{"formula": "monoclinic ordered W₀.₅Mo₀.₅O₃", "sg": "No. 11", "case": "-1.5% biaxial strain parallel to (001)", "xc": "DFT-PBEsol", "E_strain [meV atom⁻¹]": 4.997, "⟨σ_∥⟩ (tension positive) [GPa]": -3.657}
{"formula": "monoclinic palladium platinum nickel silicide (PdPtNi₆Si₈)", "sg": "No. 6", "xc": "GFN1-xTB (tight binding)", "remark": "doubtful: it relaxed to a cell whose proportions differ from the given one's by over 8%", "volume [Å³ per atom]": 14.5}